Simulation summary

We ran r2SCAN on cubic AlMnNiRu (space group F-43m, #216) (ε = +2.25% along [001], all other strain components zero) and found that its frequency of the lowest Γ-point optical mode (negative values denote imaginary frequencies) is 195.7 1/cm.
We ran HSE06 on monoclinic CuSScTe (space group C2/m, #12) and found that its E_form is -1.24 eV/atom.
We ran HSE06 on trigonal Ag2Ga2LaSr (space group P-3m1, #164) (ε = +2.4% along [11-20], all other strain components zero) (remark: doubtful: it relaxed to a cell whose proportions differ from the given one's by over 8%) and found that its electronic density of states near the Fermi level (within about 0.2 eV) is 0.651 states/eV per atom, its E(ε) − E(0) is 3.956 meV per atom and its uniaxial tensile stress (negative in compression) is 2.127 GPa.
When RbAgTe (space group P-6m2) is calculated with r2SCAN, the V/N is 34.8 Å3/atom.
When tetragonal Nb3PtRh2 (space group P4/mmm, #123) is calculated with HSE06, the calculated band gap Eg is 0.00 eV.
We ran HSE06 on ZrNbGaC (space group P-6m2) and found that its frequency of the lowest Γ-point optical mode (negative values denote imaginary frequencies) is 78.43 1/cm.
When Mg2AlSi (space group Amm2) is calculated with r2SCAN-L, the E_form is -0.01 eV/atom.
We ran HSE06 on GeCd2Zn3O6 (space group R3) and found that its V/N is 13.7 Å3/atom.
We ran r2SCAN+D3(BJ) on orthorhombic AuKSe2Zn (space group Cmme, #67) and found that its mean high-frequency relative permittivity is 5.657 and its n∞ (orientational average) is 2.378.
We ran HSE06 on hexagonal MnPd5 (space group P-62m, #189) (remark: not the ground state) and found that its electronic density of states near the Fermi level (within about 0.2 eV) is 0.524 states/eV per atom, its spin polarisation of the electronic states near the Fermi level is -59.22 % and its highest spin moment of any atom is 4.505 μB.
When tetragonal CaPPt3 (space group I4mm, #107) is calculated with MACE-MPA-0 (machine-learned potential), the GH is 37.90 GPa, the isotropic Young's modulus in the Voigt–Reuss–Hill (VRH) scheme is 103.8 GPa, the C11 is 173.3 GPa, the C12 is 93.59 GPa, the C13 is 117.2 GPa and the C33 is 211.4 GPa.
When orthorhombic Pb2Zr (space group Cmcm, #63) is calculated with r2SCAN, the density ρ is 11.02 g/cm^3, the average distance from each atom to its closest neighbor is 3.096 Å, the cell length a is 4.313 Å, the length of lattice vector b is 16.15 Å, the lattice parameter c is 4.376 Å and the first-shell ⟨d⟩ at the Pb site is 3.147 Å.
We ran HSE06 on MnCo3Ga4 (space group P4/mmm) (+3% uniaxial strain along [001], other dimensions held) and found that its total magnetic moment per atom is 0.90 μ_B/atom.
We ran optB88-vdW on rhombohedral KMg4Sb3 (space group R-3m, #166) and found that its E_form is -0.54 eV/atom.
When tetragonal ordered Mg0.5Zn0.5Pt (space group P4/mmm, #123) is calculated with r2SCAN (remark: doubtful), the mean carrier speed at the Fermi energy is 8.827 10⁵ m/s.
We ran rev-vdW-DF2 on tetragonal RhTaZr2 (space group P4/mmm, #123) and found that its E_form is -0.39 eV/atom.
When rhombohedral InGaZnO4 (IGZO) (space group R3m, #160) (under +4.5% shear between [0001] and [11-20]) is calculated with r2SCAN, the average distance from each atom to its closest neighbor is 1.985 Å, the shortest Zn–neighbor distance in the first coordination shell is 1.978 Å and the largest Zn–ligand distance in the first coordination shell is 1.999 Å.
We ran r2SCAN on tetragonal GeW3 (space group P4/mmm, #123) (cell parameters taken from V3Ge) and found that its basal-plane ρλ is 6.426 10⁻¹⁶ Ω m² and its product of resistivity and electron mean free path along the c direction is 7.288 10⁻¹⁶ Ω m².
We ran PBEsol on monoclinic Br4Cl2CsLiZr (space group C2, #5) (remark: without LO-TO splitting) and found that its highest phonon wavenumber at q = 0 (without LO–TO splitting) is 315 1/cm.
When rhombohedral CaS2Sc (space group R-3m, #166) is calculated with r2SCAN, the E_form is -2.27 eV/atom.
We ran HSE06 on Cd4ZnSTe4 (space group R3m) (-0.5% biaxial strain in the (11-20) plane) (remark: without LO-TO splitting) and found that its highest phonon wavenumber at q = 0 (without LO–TO splitting) is 273 1/cm.
We ran LDA on orthorhombic AlAsGa4P4 (space group Imm2, #44) and found that its V/N is 20.5 Å3/atom.
When cubic CGe3Ta (space group Pm-3m, #221) is calculated with r2SCAN, the electronic density of states near the Fermi level (within about 0.4 eV) is 0.695 states/eV per atom and the maximum phonon frequency at Γ (simulation cell) is 356.5 1/cm.
We ran r2SCAN on Pb2Mg2STe2Se (space group Amm2) and found that its density ρ is 5.834 g/cm^3, its average distance from each atom to its closest neighbor is 2.690 Å, its cell length a is 4.213 Å, its length of lattice vector b is 11.58 Å, its lattice parameter c is 9.673 Å and its average Pb-site bond length (4 nearest neighbors) is 3.074 Å.
We ran PET-MAD-S 1.6 (machine-learned potential) on tetragonal BaFO2Sc (space group P4/mmm, #123) and found that its V/N is 14.4 Å3/atom.
When tetragonal AsCuOPd (space group P4/nmm, #129) is calculated with PBEsol, the electronic density of states near the Fermi level (within about 0.2 eV) is 0.518 states/eV per atom, the GH is 15.89 GPa, the isotropic Young's modulus in the Voigt–Reuss–Hill (VRH) scheme is 45.22 GPa, the C11 is 160.0 GPa, the C12 is 119.2 GPa and the C13 is 66.63 GPa.
When trigonal Pt2S2Se4Ti (space group P3m1, #156) (under 2 GPa pressure) is calculated with GFN1-xTB (tight binding) (remark: doubtful: it relaxed to a cell whose proportions differ from the given one's by over 8%), the V/N is 17.7 Å3/atom.
When triclinic Cl3I3In2KY (space group P1, #1) is calculated with PBEsol, the E_form is -1.43 eV/atom.
We ran r2SCAN on tetragonal FeHfRh2 (space group P4/mmm, #123) (remark: not the ground state) and found that its density ρ is 12.11 g/cm^3, its average distance from each atom to its closest neighbor is 2.716 Å, its cell length a is 4.147 Å, its lattice parameter c is 3.509 Å and its average Fe-site bond length (12 nearest neighbors) is 2.789 Å.
When InGa2AlO6 (space group R-3) (+0.75% biaxial strain in the (0001) plane) is calculated with r2SCAN+D3(BJ)-ATM (remark: without LO-TO splitting), the highest phonon wavenumber at q = 0 (without LO–TO splitting) is 693 1/cm.
When Co4Al4SiGe3 (space group I4mm) is calculated with PBEsol, the total magnetic moment per atom is 0.12 μ_B/atom.
We ran mTASK on trigonal S6SnTiZr (space group P3m1, #156) and found that its harmonic mean of the directional hole effective masses is 1.143 m0.